Computed values

With r²SCAN, we obtain for ordered Co2Si0.75Ge0.25 in Pm-3m (remark: doubtful) a volume of 12 Å³ per atom.
Calculations on In3Ga3P4Sb2 in P3m1 (sheared by +1.5% between the [11-20] and [1-100] axes) with HISS+SOC (remark: doubtful: the gap is so narrow that the bands may be crossed or inverted) yield a computed smallest direct gap of 0.033 eV.
With HSEsol, we obtain for Hf2CuGe in P4/mmm a density of states within about 0.2 eV of the Fermi level of 0.571 states/eV per atom and a mean Fermi velocity of 3.851 10⁵ m/s.
Calculations on ordered Hg0.4Zn0.6S in R3m with r²SCAN yield a volume of 22 Å³ per atom.